Relaxed structures from a DFT study of Ni on Ga's site at the P core of the Lomer edge dislocation in GaP (F-43m)

They can include metastable forms and reference structures, such as a clean host or a free molecule. Learned potentials proposed many of the starting structures, and made any amorphous part.

The defect in the dipole's cell (Ga279NiP280, charge -1, net moment 2 μB), relaxed in r2SCAN:
560
Lattice="19.1433 -19.3605 -1.9294 19.1434 19.3605 1.9258 0 0 15.4207" pbc="T T T"
Ga 19.173 -17.297 -0.005
P 17.379 -15.853 0.001
P 21.19 -15.916 -0.002
Ga 19.66 -11.77 -0.001
Ga 23.496 -11.803 -0.002
Ga 15.907 -11.677 -0.003
Ga 12.147 -11.513 -0.003
P 25.494 -10.455 -0.002
P 21.596 -10.386 -0.002
P 10.208 -10.258 -0.001
P 14.077 -10.264 -0.001
P 17.819 -10.339 -0.001
Ga 8.294 -6.416 -0.001
Ga 12.118 -6.416 -0.001
Ga 15.871 -6.312 -0.001
Ga 19.593 -6.222 -0.002
Ga 23.455 -6.205 -0.002
Ga 27.391 -6.118 -0.003
Ga 31.316 -6.117 -0.003
P 10.206 -5.161 -0.001
P 6.458 -5.024 -0.001
P 13.954 -5.025 -0.001
P 17.657 -4.841 -0.002
P 21.469 -4.828 -0.002
P 25.358 -4.77 -0.003
P 33.337 -4.767 -0.003
P 29.349 -4.653 -0.003
Ga 8.997 -1.189 -0.001
Ga 11.418 -1.19 0
Ga 5.324 -0.791 0
Ga 15.088 -0.79 -0.002
Ga 1.468 -0.71 0
Ga 18.945 -0.714 -0.002
Ga 22.832 -0.67 -0.002
Ga 26.793 -0.573 -0.002
Ga 35.847 -0.638 -0.003
Ni 32.003 -0.526 -0.002
P 31.512 -1.869 1.806
P 18.783 -18.646 1.922
Ga 21.398 -14.551 1.926
Ga 17.589 -14.505 1.927
P 23.408 -13.2 1.926
P 19.547 -13.135 1.928
P 15.833 -13.001 1.925
Ga 10.207 -8.968 1.926
Ga 14.068 -8.971 1.926
Ga 17.823 -9 1.926
Ga 21.601 -8.997 1.926
Ga 25.488 -9.022 1.925
Ga 29.352 -9.03 1.925
P 8.273 -7.706 1.927
P 12.141 -7.706 1.927
P 15.946 -7.627 1.927
P 19.689 -7.592 1.926
P 23.532 -7.611 1.925
P 27.418 -7.562 1.924
Ga 10.206 -3.882 1.927
Ga 6.575 -3.715 1.927
Ga 13.837 -3.717 1.927
Ga 17.464 -3.484 1.926
Ga 21.287 -3.452 1.925
Ga 25.235 -3.367 1.924
Ga 33.422 -3.329 1.903
Ga 29.409 -3.201 1.921
P 8.45 -2.428 1.927
P 11.963 -2.43 1.927
P 4.916 -2.129 1.927
P 15.495 -2.129 1.926
P 19.283 -2.065 1.926
P 23.144 -2.034 1.925
P 35.541 -2.026 1.914
P 27.159 -1.933 1.922
Ga 7.859 1.832 1.927
Ga 12.555 1.833 1.927
Ga 3.888 2.014 1.927
Ga 16.529 2.013 1.926
Ga 20.391 2.059 1.925
Ga 24.179 2.116 1.923
Ga 34.554 2.12 1.889
Ga 31.011 2.519 1.88
Ga 27.712 2.559 1.907
P 10.209 2.986 1.927
P 5.993 3.332 1.927
P 14.425 3.33 1.926
P 18.374 3.441 1.926
P 22.195 3.492 1.926
P 25.767 3.763 1.922
P 32.942 3.752 1.92
P 29.373 4.094 1.914
Ga 8.271 7.418 1.927
Ga 12.147 7.418 1.927
Ga 16.064 7.558 1.926
Ga 19.901 7.59 1.926
Ga 23.651 7.688 1.925
Ga 27.416 7.846 1.924
P 10.208 8.883 1.927
P 14.066 8.906 1.926
P 17.964 8.974 1.926
P 21.738 9.023 1.925
P 25.484 9.095 1.925
Ga 19.959 13.143 1.926
Ga 23.684 13.05 1.925
Ga 16.096 13.162 1.926
P 18.083 14.536 1.926
P 21.898 14.519 1.926
P 33.333 -4.754 3.838
P 29.349 -4.656 3.845
Ga 35.854 -0.667 3.841
Ga 26.79 -0.581 3.844
Ga 31.898 -0.605 3.789
P 34.035 0.79 3.828
P 28.233 1.292 3.848
P 30.473 1.287 3.847
Ga 25.664 5.085 3.848
Ga 33.04 5.077 3.842
Ga 29.36 5.346 3.839
P 27.427 6.559 3.848
P 31.285 6.564 3.85
Ga 18.254 15.919 3.85
Ga 19.163 -17.304 3.85
P 17.36 -15.87 3.851
P 21.182 -15.92 3.853
Ga 19.658 -11.771 3.855
Ga 23.494 -11.804 3.853
Ga 15.906 -11.677 3.852
Ga 12.146 -11.515 3.852
P 25.493 -10.456 3.853
P 21.594 -10.387 3.854
P 10.208 -10.259 3.853
P 14.076 -10.265 3.854
P 17.818 -10.34 3.854
Ga 8.294 -6.416 3.855
Ga 12.118 -6.416 3.855
Ga 15.871 -6.312 3.854
Ga 19.593 -6.222 3.853
Ga 23.454 -6.206 3.853
Ga 27.386 -6.122 3.851
Ga 31.318 -6.119 3.852
P 10.206 -5.161 3.855
P 6.458 -5.025 3.854
P 13.954 -5.025 3.855
P 17.656 -4.841 3.854
P 21.468 -4.828 3.853
P 25.357 -4.77 3.851
Ga 8.995 -1.188 3.854
Ga 11.417 -1.19 3.855
Ga 5.32 -0.791 3.855
Ga 15.089 -0.79 3.853
Ga 1.461 -0.713 3.852
Ga 18.946 -0.714 3.853
Ga 22.834 -0.67 3.851
P 7.424 0.515 3.854
P 12.987 0.515 3.854
P 3.517 0.666 3.854
P 16.894 0.666 3.853
P 20.77 0.713 3.853
P 24.658 0.784 3.852
Ga 10.208 4.453 3.855
Ga 6.153 4.716 3.855
Ga 14.263 4.715 3.854
Ga 18.162 4.809 3.853
Ga 21.976 4.852 3.853
P 8.249 5.971 3.855
P 12.168 5.971 3.854
P 16.152 6.16 3.854
P 20.015 6.222 3.853
P 23.726 6.362 3.852
Ga 14.07 10.341 3.854
Ga 17.955 10.367 3.854
Ga 21.733 10.365 3.853
Ga 25.49 10.389 3.852
P 23.612 11.734 3.853
P 12.139 11.799 3.854
P 16.024 11.752 3.853
P 19.866 11.771 3.853
Ga 22.086 15.879 3.853
P 20.268 17.296 3.851
P 18.782 -18.647 5.781
Ga 21.394 -14.554 5.781
Ga 17.579 -14.515 5.781
P 23.405 -13.202 5.78
P 19.541 -13.141 5.781
P 15.834 -12.999 5.781
Ga 10.207 -8.97 5.782
Ga 14.067 -8.972 5.782
Ga 17.822 -9 5.781
Ga 21.601 -8.996 5.781
Ga 25.487 -9.023 5.78
Ga 29.352 -9.031 5.78
P 8.273 -7.707 5.782
P 12.14 -7.707 5.782
P 15.945 -7.628 5.782
P 19.688 -7.592 5.781
P 23.532 -7.611 5.78
P 27.418 -7.563 5.779
Ga 10.206 -3.881 5.782
Ga 6.575 -3.715 5.782
Ga 13.837 -3.716 5.782
Ga 17.465 -3.483 5.781
Ga 21.287 -3.452 5.78
Ga 25.229 -3.372 5.779
Ga 33.468 -3.37 5.774
Ga 29.361 -3.23 5.775
P 8.45 -2.428 5.782
P 11.962 -2.429 5.782
P 4.916 -2.129 5.782
P 15.495 -2.129 5.781
P 19.284 -2.065 5.781
P 23.145 -2.033 5.78
P 35.55 -2.03 5.775
P 27.156 -1.929 5.778
P 31.544 -1.925 5.765
Ga 7.856 1.832 5.782
Ga 12.555 1.833 5.782
Ga 3.882 2.012 5.782
Ga 16.529 2.013 5.781
Ga 20.39 2.059 5.781
Ga 24.176 2.116 5.779
Ga 34.519 2.106 5.764
Ga 27.704 2.569 5.775
Ga 31.001 2.562 5.773
P 10.207 2.985 5.782
P 5.988 3.331 5.782
P 14.425 3.33 5.782
P 18.374 3.441 5.781
P 22.193 3.492 5.781
P 25.76 3.768 5.779
P 32.942 3.765 5.778
P 29.354 4.115 5.778
Ga 8.27 7.417 5.782
Ga 12.147 7.418 5.782
Ga 16.064 7.557 5.781
Ga 19.901 7.59 5.781
Ga 23.651 7.687 5.779
Ga 27.417 7.843 5.776
P 10.208 8.883 5.782
P 14.066 8.905 5.781
P 17.964 8.974 5.781
P 21.739 9.023 5.78
P 25.485 9.093 5.779
Ga 23.685 13.05 5.781
Ga 19.959 13.143 5.78
Ga 16.095 13.167 5.775
P 18.084 14.538 5.778
P 21.898 14.519 5.781
Ga 19.163 -17.304 7.712
P 17.36 -15.87 7.711
P 21.182 -15.92 7.709
Ga 19.658 -11.772 7.706
Ga 23.494 -11.805 7.707
Ga 15.906 -11.677 7.711
Ga 12.146 -11.515 7.712
P 25.493 -10.457 7.707
P 21.594 -10.387 7.707
P 10.208 -10.259 7.71
P 14.076 -10.265 7.71
P 17.818 -10.34 7.709
Ga 8.294 -6.416 7.709
Ga 12.118 -6.416 7.709
Ga 15.871 -6.312 7.709
Ga 19.593 -6.222 7.708
Ga 23.453 -6.207 7.708
Ga 27.383 -6.126 7.708
Ga 31.322 -6.126 7.708
P 10.206 -5.161 7.709
P 6.459 -5.025 7.709
P 13.954 -5.025 7.709
P 17.656 -4.841 7.708
P 21.469 -4.828 7.708
P 25.357 -4.77 7.708
P 33.342 -4.767 7.707
P 29.351 -4.657 7.708
Ga 8.995 -1.188 7.709
Ga 11.417 -1.189 7.71
Ga 5.32 -0.791 7.71
Ga 15.089 -0.79 7.709
Ga 1.462 -0.714 7.71
Ga 18.946 -0.715 7.709
Ga 22.834 -0.671 7.708
Ga 35.861 -0.672 7.707
Ga 26.788 -0.58 7.708
Ga 31.914 -0.582 7.707
P 7.423 0.515 7.71
P 12.987 0.515 7.709
P 3.516 0.666 7.71
P 16.894 0.666 7.708
P 20.77 0.713 7.708
P 24.658 0.784 7.708
P 34.039 0.785 7.706
P 28.231 1.293 7.708
P 30.471 1.291 7.708
Ga 10.207 4.452 7.71
Ga 6.151 4.715 7.71
Ga 14.263 4.715 7.709
Ga 18.161 4.808 7.709
Ga 21.975 4.852 7.709
Ga 25.661 5.088 7.708
Ga 33.042 5.083 7.708
Ga 29.353 5.358 7.708
P 8.247 5.97 7.71
P 12.167 5.97 7.71
P 16.152 6.16 7.709
P 20.015 6.222 7.709
P 23.723 6.364 7.708
P 27.421 6.566 7.708
P 31.285 6.567 7.707
Ga 14.072 10.339 7.709
Ga 17.955 10.368 7.707
Ga 21.733 10.364 7.708
Ga 25.492 10.386 7.708
P 23.613 11.732 7.708
P 12.14 11.798 7.708
P 16.023 11.756 7.705
P 19.866 11.772 7.708
Ga 18.264 15.912 7.707
Ga 22.088 15.878 7.708
P 20.27 17.296 7.707
P 18.783 -18.646 9.64
Ga 21.398 -14.552 9.636
Ga 17.589 -14.505 9.635
P 23.408 -13.2 9.635
P 19.547 -13.135 9.633
P 15.833 -13.001 9.638
Ga 10.207 -8.968 9.637
Ga 14.067 -8.971 9.637
Ga 17.823 -9 9.636
Ga 21.601 -8.997 9.635
Ga 25.487 -9.024 9.635
Ga 29.352 -9.031 9.635
P 8.273 -7.706 9.637
P 12.141 -7.706 9.637
P 15.946 -7.627 9.636
P 19.689 -7.592 9.636
P 23.532 -7.612 9.635
P 27.418 -7.563 9.636
Ga 10.206 -3.882 9.637
Ga 6.575 -3.716 9.637
Ga 13.837 -3.716 9.637
Ga 17.465 -3.484 9.636
Ga 21.287 -3.453 9.636
Ga 25.229 -3.372 9.637
Ga 33.468 -3.371 9.641
Ga 29.361 -3.23 9.641
P 8.45 -2.428 9.637
P 11.962 -2.429 9.637
P 4.916 -2.129 9.638
P 15.495 -2.129 9.636
P 19.284 -2.065 9.636
P 23.145 -2.034 9.636
P 35.55 -2.03 9.639
P 27.156 -1.929 9.638
P 31.545 -1.925 9.649
Ga 7.856 1.832 9.637
Ga 12.555 1.833 9.637
Ga 3.882 2.012 9.639
Ga 16.529 2.013 9.636
Ga 20.39 2.059 9.636
Ga 24.177 2.116 9.638
Ga 34.52 2.106 9.649
Ga 27.704 2.569 9.641
Ga 31.002 2.562 9.643
P 10.207 2.985 9.637
P 5.988 3.331 9.637
P 14.425 3.33 9.637
P 18.374 3.441 9.636
P 22.193 3.492 9.636
P 25.76 3.768 9.636
P 32.942 3.765 9.637
P 29.354 4.115 9.638
Ga 8.27 7.417 9.637
Ga 12.147 7.418 9.637
Ga 16.064 7.558 9.637
Ga 19.9 7.592 9.636
Ga 23.651 7.687 9.637
Ga 27.416 7.843 9.64
P 10.208 8.883 9.637
P 14.066 8.906 9.637
P 17.962 8.977 9.637
P 21.738 9.024 9.636
P 25.485 9.093 9.637
Ga 23.685 13.05 9.635
Ga 19.961 13.142 9.636
Ga 16.102 13.157 9.637
P 18.085 14.537 9.636
P 21.899 14.519 9.636
Ga 19.173 -17.297 11.567
P 17.38 -15.853 11.561
P 21.19 -15.916 11.563
Ga 19.66 -11.77 11.563
Ga 23.496 -11.804 11.563
Ga 15.907 -11.677 11.566
Ga 12.147 -11.513 11.566
P 25.494 -10.456 11.563
P 21.596 -10.386 11.563
P 10.209 -10.258 11.565
P 14.077 -10.264 11.564
P 17.819 -10.339 11.564
Ga 8.294 -6.416 11.565
Ga 12.118 -6.416 11.565
Ga 15.871 -6.312 11.564
Ga 19.593 -6.222 11.563
Ga 23.454 -6.206 11.563
Ga 27.386 -6.122 11.564
Ga 31.318 -6.119 11.563
P 10.206 -5.161 11.565
P 6.458 -5.024 11.565
P 13.954 -5.025 11.565
P 17.657 -4.841 11.564
P 21.469 -4.828 11.564
P 25.357 -4.77 11.564
P 33.334 -4.754 11.578
P 29.349 -4.656 11.57
Ga 8.995 -1.189 11.564
Ga 11.417 -1.19 11.565
Ga 5.32 -0.791 11.566
Ga 15.089 -0.791 11.564
Ga 1.461 -0.713 11.568
Ga 18.946 -0.714 11.564
Ga 22.834 -0.67 11.565
Ga 35.853 -0.667 11.573
Ga 26.79 -0.581 11.572
Ga 31.898 -0.606 11.624
P 7.424 0.515 11.565
P 12.988 0.515 11.565
P 3.517 0.666 11.567
P 16.894 0.666 11.564
P 20.77 0.713 11.564
P 24.658 0.784 11.565
P 34.035 0.79 11.584
P 28.234 1.292 11.568
P 30.473 1.286 11.569
Ga 10.208 4.453 11.564
Ga 6.153 4.715 11.565
Ga 14.264 4.715 11.564
Ga 18.162 4.809 11.564
Ga 21.976 4.852 11.564
Ga 25.664 5.085 11.567
Ga 33.04 5.077 11.573
Ga 29.36 5.346 11.576
P 8.249 5.97 11.564
P 12.168 5.971 11.564
P 16.152 6.16 11.564
P 20.015 6.222 11.563
P 23.726 6.362 11.564
P 27.427 6.559 11.568
P 31.286 6.564 11.565
Ga 14.072 10.339 11.565
Ga 17.955 10.368 11.566
Ga 21.732 10.365 11.564
Ga 25.49 10.389 11.564
P 23.611 11.734 11.563
P 12.14 11.798 11.566
P 16.023 11.756 11.568
P 19.866 11.772 11.565
Ga 18.264 15.912 11.566
Ga 22.088 15.878 11.564
P 20.27 17.296 11.565
P 18.796 -18.642 13.492
Ga 21.4 -14.55 13.491
Ga 17.593 -14.502 13.491
P 23.41 -13.199 13.491
P 19.55 -13.133 13.491
P 15.834 -13 13.492
Ga 10.207 -8.967 13.492
Ga 14.068 -8.971 13.492
Ga 17.824 -9 13.492
Ga 21.601 -8.996 13.491
Ga 25.489 -9.022 13.491
Ga 29.352 -9.03 13.49
P 8.273 -7.706 13.492
P 12.141 -7.706 13.492
P 15.947 -7.627 13.492
P 19.689 -7.592 13.491
P 23.532 -7.611 13.491
P 27.418 -7.562 13.491
Ga 10.206 -3.881 13.492
Ga 6.575 -3.715 13.492
Ga 13.837 -3.717 13.492
Ga 17.465 -3.484 13.491
Ga 21.287 -3.452 13.491
Ga 25.235 -3.367 13.492
Ga 33.422 -3.33 13.512
Ga 29.411 -3.2 13.494
P 8.45 -2.428 13.492
P 11.962 -2.429 13.492
P 4.915 -2.129 13.493
P 15.495 -2.129 13.491
P 19.283 -2.066 13.492
P 23.145 -2.034 13.491
P 35.541 -2.026 13.5
P 27.159 -1.932 13.494
Ga 7.859 1.832 13.492
Ga 12.555 1.833 13.492
Ga 3.888 2.014 13.493
Ga 16.529 2.013 13.491
Ga 20.39 2.059 13.492
Ga 24.178 2.116 13.494
Ga 34.554 2.12 13.524
Ga 31.011 2.519 13.535
Ga 27.712 2.558 13.509
P 10.209 2.986 13.492
P 5.993 3.332 13.492
P 14.425 3.33 13.492
P 18.374 3.441 13.492
P 22.194 3.492 13.492
P 25.768 3.763 13.493
P 32.942 3.752 13.495
P 29.373 4.094 13.501
Ga 8.271 7.417 13.492
Ga 12.147 7.418 13.492
Ga 16.064 7.557 13.492
Ga 19.901 7.59 13.491
Ga 23.651 7.688 13.491
Ga 27.415 7.846 13.492
P 10.208 8.883 13.492
P 14.066 8.905 13.492
P 17.964 8.974 13.492
P 21.738 9.024 13.491
P 25.484 9.095 13.491
Ga 19.959 13.143 13.493
Ga 23.684 13.05 13.491
Ga 16.095 13.167 13.499
P 18.084 14.538 13.495
P 21.898 14.519 13.492
P 31.515 -1.867 13.609
P 7.427 0.515 15.42
P 12.987 0.515 15.42
P 3.523 0.668 15.421
P 16.893 0.666 15.419
P 20.768 0.712 15.419
P 24.655 0.781 15.419
P 34.029 0.804 15.416
P 30.521 1.159 15.418
P 28.263 1.269 15.418
Ga 10.209 4.453 15.42
Ga 6.154 4.716 15.42
Ga 14.264 4.715 15.419
Ga 18.162 4.809 15.419
Ga 21.976 4.852 15.419
Ga 25.663 5.086 15.418
Ga 33.041 5.077 15.418
Ga 29.357 5.352 15.418
P 8.25 5.971 15.42
P 12.168 5.971 15.42
P 16.152 6.16 15.42
P 20.015 6.222 15.419
P 23.725 6.363 15.418
P 27.424 6.563 15.418
P 31.286 6.566 15.418
Ga 14.07 10.341 15.42
Ga 17.955 10.367 15.419
Ga 21.733 10.365 15.419
Ga 25.49 10.389 15.418
P 23.612 11.734 15.418
P 12.139 11.799 15.42
P 16.024 11.752 15.42
P 19.866 11.771 15.419
Ga 18.254 15.919 15.423
Ga 22.086 15.879 15.419
P 20.268 17.296 15.421
